DFT results

RPBE//rev-vdW-DF2 predicts that the reaction RhCp(CO)2* → RhCp(CO)* + CO* on Rh(111) precovered with 3.8 NH per nm² (cell cross-section 1.57 nm^2) has an activation barrier from the adsorbed reactant of 0.24 eV, an energy of the transition state relative to the gas-phase reactant of -0.71 eV and an energy of the transition state less that on the clean surface, both relative to the gas of 0.68 eV.
ωB97M-V/SMD//B3LYP-D4 gives the oxidation of the Ge–Sn bond in the GeSn cluster model GeH3-SnH3 by H2O2 in aqueous solution (concerted oxidation with 3 additional explicit waters, etchant concentration 1 mol L⁻¹) (remark: this method missed its lab check) a Gibbs energy of the reactant complex relative to the separated reactants (25 °C) of 27.8 kJ/mol, a Gibbs energy of the transition state relative to the separated reactants (Ge-O forms, Sn-O forms, Ge-Sn breaks and O-O breaks, 25 °C) of 157.9 kJ/mol and a Gibbs energy of the product complex relative to the separated reactants (25 °C) of -314.3 kJ/mol.